Simulation summary

formula; case; method; remark; XPS chemical shift ΔE_b of the In 3d level relative to its mean in the defect-free film [eV]
InGaZnO₄ in a low-density amorphous state at 5.24 g/cm³; "In atom (with a share of the trapped electrons; neighbours O at 2.20 and 2.57 Å; nearest metal In at 3.46 Å; 2.91 Å from the defect) at interstitial H (charge -1; as a hydroxyl; nearest metals Zn at 2.4 Å, Zn at 2.4 Å, Ga at 2.6 Å, In at 2.9 Å and In at 3.5 Å)"; HSE06 ΔSCF on r2SCAN geometries; "not checked against measurements; a learned potential made the glass; it may ionize in a larger cell; metals trap two of the electrons, and in HSE06 such forms are almost never as stable as charge +1; without the cell's charged background, about 0.2 eV higher per unit of positive charge"; -0.70